Simulation summary

TaH₂ (tantalum dihydride) (space group No. 225); DFT (PBEsol); lowest optical phonon at the zone centre (negative if imaginary) 1116 cm⁻¹
2H-SiC (space group P63mc), +2.4% biaxial strain in the (10-10) plane, other dimensions held; GFN1-xTB (tight binding); lowest optical phonon at the zone centre (negative if imaginary) 236.1 cm⁻¹
ordered InP₀.₅As₀.₅ (space group No. 115), under uniaxial strain of +2.25% in the [001] direction; DFT (r2SCAN); lowest optical phonon at the zone centre (negative if imaginary) 63.39 cm⁻¹
Cs₂InGaSe₄ (space group No. 121); DFT (LDA); lowest optical phonon at the zone centre (negative if imaginary) 49.78 cm⁻¹
Ba2ZrSnO6 (space group P4/mmm), +3.6% biaxial strain in the (110) plane; DFT (PBEsol); lowest optical phonon at the zone centre (negative if imaginary) 54.18 cm⁻¹; mean electronic relative permittivity 4.765; long-wavelength refractive index (mean over directions) 2.183
cubic silver(I) oxide, under uniaxial strain of +1.5% in the [110] direction; PET-MAD-S 1.6 (machine-learned potential); lowest optical phonon at the zone centre (negative if imaginary) 38.82 cm⁻¹
B₃N₂Sb (space group No. 157); rev-vdW-DF2; lowest optical phonon at the zone centre (negative if imaginary) 254.6 cm⁻¹
CuSn (space group No. 194), fixed AuSn cell; PET-OMAD-S (machine-learned potential); lowest optical phonon at the zone centre (negative if imaginary) 70.26 cm⁻¹
IrO₂ (iridium dioxide) (space group No. 136), +2% strain along [001], no Poisson relaxation; DFT (r2SCAN); lowest optical phonon at the zone centre (negative if imaginary) 174.9 cm⁻¹
InBN₂ (space group No. 160); PET-OMat-S (machine-learned potential); lowest optical phonon at the zone centre (negative if imaginary) 161.7 cm⁻¹
Zr₄AlN₃ (space group No. 194), fixed Ti₄AlN₃ cell; PET-MAD-S 1.6 (machine-learned potential); lowest optical phonon at the zone centre (negative if imaginary) 68.14 cm⁻¹
B1 lithium chloride, under biaxial strain of +1% in the (001) plane; DFT (r2SCAN); lowest optical phonon at the zone centre (negative if imaginary) 169.2 cm⁻¹; mean electronic relative permittivity 2.811; long-wavelength refractive index (mean over directions) 1.677; birefringence (extraordinary less ordinary index) -0.003; vs experiment: unstrained LiCl (Fm-3m): electronic permittivity 2.79 (square of refractive index), refractive index 1.662 (at 589 nm, 298 K)
MgBi (space group P-6m2), -2% biaxial strain in the (0001) plane; DFT (PBEsol); lowest optical phonon at the zone centre (negative if imaginary) 106.4 cm⁻¹
TiSiC2 (space group R3m); DFT (PBEsol); lowest optical phonon at the zone centre (negative if imaginary) 164.7 cm⁻¹
ordered Ge₀.₃Si₀.₇ (space group No. 160); PET-OMat-S (machine-learned potential); lowest optical phonon at the zone centre (negative if imaginary) 62.38 cm⁻¹
Ag₁₁CuSn₄ (space group No. 42); PET-OMAD-S (machine-learned potential); lowest optical phonon at the zone centre (negative if imaginary) 45.81 cm⁻¹